First-principles data

AgGaGeSe4 in I-4, no. 82
functional: r²SCAN+rVV10 shifted to the HSE06 gap
long-wavelength refractive index: 2.67
high-frequency relative permittivity: 7.14
RI at 589 nm: 2.99
birefringence in the long-wavelength limit: 0.057
birefringence at a wavelength of 589 nm: 0.055
E_onset (direct absorption, α = 1/μm): 2.32 eV

KPuIrO6 in Imma, no. 74
functional: r²SCAN+U
V_zz(K): 0.57 ×10²¹ V/m²
quadrupole asymmetry parameter for potassium: 0.96
absolute value of eQV_zz/h at the potassium nucleus: 0.835 MHz
highest pure quadrupole resonance frequency of potassium: 0.477 MHz

BaLa2F8 in C2/m, no. 12
functional: r2SCAN
ΔE_hull: 95 meV atom⁻¹
E_coh: 5.87 eV atom⁻¹
calculated density: 5.25 g/cm^3

PtAlTeO6 in P42nm, no. 102
functional: HSE06
calculated E_g (with SOC): 0.00 eV

Ho5PdBi2 in Pnma, no. 62
functional: r²SCAN+rVV10
nearest-neighbour bond length d(Ho–Pd): 2.81 Å
nearest-neighbour bond length d(Ho–Bi): 3.13 Å

BaMg8Ag4 in I4/mmm, no. 139
functional: r2SCAN
real part of the relative permittivity at 633 nm: -14
imaginary part of the dielectric constant at a wavelength of 633 nm: 9.8

La4Rh2Ga in Cc, no. 9
functional: r2SCAN
mean Bader atomic volume of lanthanum: 25.2 Å³
mean Bader atomic volume of rhodium: 30.1 Å³
mean Bader atomic volume of gallium: 29.6 Å³

MnAuTe2 in P21/m, no. 11
functional: r²SCAN+rVV10
N(E_F) including spin-orbit coupling: 0.29 per eV per atom

Rb6V3Br14 in P3
functional: r²SCAN+U+rVV10
nearest-neighbour bond length d(V–Br): 2.38 Å
nearest-neighbour bond length d(Rb–Br): 3.25 Å

C14H14O3S in P-1, no. 2
functional: HSE06
calculated E_g: 3.51 eV

Mg2Rh5SnSi2 in P4/mbm, no. 127
functional: r2SCAN
electronic density of states at the Fermi level N(E_F): 0.24 per eV per atom

Ba2Pt3Sn4Ge in P-4m2, no. 115
functional: r2SCAN
400–700 nm absorption cross section per volume of a sphere in water in the small-particle limit: 22 μm²/μm³
700–1350 nm absorption cross section per volume of a sphere in water in the small-particle limit: 5.1 μm²/μm³

PIO4 in C2/c, no. 15
functional: r2SCAN
nearest-neighbour bond length d(P–O): 1.54 Å
nearest-neighbour bond length d(I–O): 2.13 Å

Sc2Ni4Pd2B in P4/mmm, no. 123
functional: r2SCAN
mean Bader atomic volume of scandium: 9.9 Å³
mean Bader atomic volume of nickel: 13.3 Å³
mean Bader atomic volume of palladium: 17.6 Å³
mean Bader atomic volume of boron: 7.5 Å³

Na2CuAlP2 in Ibam
functional: r²SCAN shifted to the HSE06 gap
calculated onset–gap separation (E_onset − E_gap): 0.53 eV
E_onset (direct absorption, α = 10/μm): 2.92 eV
direct absorption coefficient at 589 nm: 0.00 per μm
photovoltaic efficiency limit of a 0.5 μm film from direct optical transitions: 12.5 %

Mg2NiPd in Fm-3m
functional: r2SCAN
CIELAB lightness L*: 83
a* value: -1
CIELAB b*: 7
colour coordinate C* (CIELAB): 7

MnCu3Zn6 in P21/m, no. 11
functional: r2SCAN
magnetization M: 0.00 μ_B/atom

MgSn4 in I4/mmm, no. 139
functional: r2SCAN
Sn 5s orbital occupancy per atom: 1.5
E_F-referenced center of mass of the occupied Sn 5s partial DOS: -7.21 eV
Sn 5p orbital occupancy per atom: 2.8
E_F-referenced center of mass of the occupied Sn 5p partial DOS: -2.81 eV

Rb2NaZnBi2 in Ibam, no. 72
functional: r²SCAN+rVV10
Bi 6p orbital occupancy per atom: 4.4
E_F-referenced center of mass of the occupied Bi 6p partial DOS: -1.26 eV

Gd2MoO6 in I41/acd
functional: r2SCAN
Pugh's ductility index (B/G): 2.43
longitudinal sound velocity v_L: 5.14 km s⁻¹
speed of sound (transverse waves): 2.65 km s⁻¹
average sound speed v_avg: 2.97 km s⁻¹
Θ_D: 372 K
κ_ph,min: 1.0 W m⁻¹ K⁻¹

La2Ag5Al3 in P-4m2, no. 115
functional: r2SCAN
nearest-neighbour bond length d(Ag–Al): 2.54 Å
shortest Al–Al distance: 2.64 Å
shortest Ag–Ag distance: 2.77 Å
nearest-neighbour bond length d(La–Al): 3.33 Å

YTi2Pt9 in P4/mmm
functional: r2SCAN
unscreened Drude plasma frequency ħω_p: 2.94 eV
minimum unscreened plasma energy over polarizations: 2.70 eV
lowest plasmon energy: 21.47 eV
solar energy absorption of an opaque layer: 40 %
visible light transmission (VLT) through a 10 nm film: 9 %
width of the hyperbolic frequency range: 0.00 eV

FePt4CuGa2 in P4/mmm, no. 123
functional: r2SCAN
formation energy: -0.47 eV atom⁻¹

Ti2VSe4 in Cm
functional: r²SCAN shifted to the HSE06 gap
long-wavelength refractive index: 3.98
high-frequency relative permittivity: 15.9
RI at 589 nm: 3.73
birefringence in the long-wavelength limit: 0.624
birefringence at a wavelength of 589 nm: 0.658
E_onset (direct absorption, α = 1/μm): 1.23 eV

Au2SnTe in P21/m, no. 11
functional: r²SCAN+rVV10
reflectance at 450 nm: 57 %
reflectance at 550 nm: 61 %
reflectance at 633 nm: 63 %
reflectance at 650 nm: 63 %

TaVMo14 in Cmmm
functional: r2SCAN
ω_p: 7.46 eV
r.m.s. Fermi speed: 8.15 ×10⁵ m/s
ρ_0λ product: 7.63 ×10⁻¹⁶ Ω m²
ħω_p,min: 7.14 eV
Drude plasma energy (maximum over directions): 7.62 eV
ρλ product along the best axis: 7.34 ×10⁻¹⁶ Ω m²

Pt5Zn2Sn in Pbam, no. 55
functional: r2SCAN
Sn 5p orbital occupancy per atom: 2.9
E_F-referenced center of mass of the occupied Sn 5p partial DOS: -4.77 eV

YPtF7 in P21/c
functional: r2SCAN
single-crystal elastic constant C46: -20.6 GPa

Nb6Mo5Rh in Immm, no. 71
functional: r2SCAN
formation energy: -0.20 eV atom⁻¹

Y2CoAu in Amm2, no. 38
functional: r2SCAN
magnetization M: 0.00 μ_B/atom

Mg8ZnAl2 in Immm, no. 71
functional: r2SCAN
Zn-3d N(E_F) per eV per Zn atom: 0.005
Al-3p N(E_F) per eV per Al atom: 0.53

ScHfSn in P4/nmm
functional: r2SCAN
formation energy: -0.56 eV atom⁻¹